First-principles data

Q: What does HSE06 with spin-orbit coupling give for trigonal CaIr₂P₂ (#154)?
A: The HSE06 spin-splitting energy ΔE at the CBM is 203 meV, the HSE06 band gap including spin-orbit coupling is 0.59 eV, the valence-band-edge spin splitting calculated with HSE06 is 126 meV, the Eg^dir − Eg (HSE06+SOC) is 0.02 eV and the valley splitting Δv of the valence band edge at the HSE06 level is 126 meV.

Task: estimate the HSE06 with spin-orbit coupling result for wurtsalt ZnZrN₂ (#156).
Answer: HSE06 spin-splitting energy ΔE at the CBM 4 meV, HSE06 band gap including spin-orbit coupling 3.18 eV, valence-band-edge spin splitting calculated with HSE06 0.000 meV, HSE06 k-linear spin-splitting coefficient at the VBM 0.02 eV Å, Eg^dir − Eg (HSE06+SOC) 0.73 eV and valley splitting Δv of the valence band edge at the HSE06 level 0.000 meV